Computed values

crystal, space group, system, functional, remark, result, observed
moganite (SiO2), "C2/c, monoclinic", -, DFT (PBEsol), -, theoretical largest energy gap near the Fermi level 5.674 eV; theoretical HOMO-LUMO gap 5.674 eV, SiO2 (phase not stated): band gap 9.0 eV (indirect)
ZrOS, "P3m1, trigonal", "sheet, 2 monolayers", rev-vdW-DF2, doubtful, electron affinity (EA) 3.22 eV, -
Ge5C3, P-43m, "neutral Cu interstitial, 32-atom cell", DFT (PBE), -, theoretical HOMO-LUMO gap 0.000 eV, -
InGa2Al2As5, Imm2, "(010) surface, 8.1 Å film", TPSS, -, theoretical E_g 1.00 eV, -